Calculated properties

compound	case	method	remark	mean size of the quadrupole coupling C_Q of ⁷¹Ga (over all) [MHz]	mean size of the quadrupole coupling C_Q of ⁷¹Ga (over the 17 bonded to 4 O) [MHz]	mean size of the quadrupole coupling C_Q of ⁷¹Ga (over the 7 bonded to 5 O) [MHz]
InGaZnO$_{4}$ quenched into the amorphous state at 3 K ps⁻¹	24 Ga atoms, quenched sample no. 7, free of defects	HSE06 on r2SCAN geometries	such values missed their lab check; a learned potential made the glass	16.5	16.7	16.0